Calculations on Ti3CoPt2GeSi2 (space group Amm2) with WC (remark: doubtful: it includes the strain energy of another functional's geometry) yield an excess enthalpy over a mechanical mixture of P31m Ti$_3$Co$_3$GeSi$_2$ and P31m Ti$_3$Pt$_3$GeSi$_2$ of -1.341 meV/atom.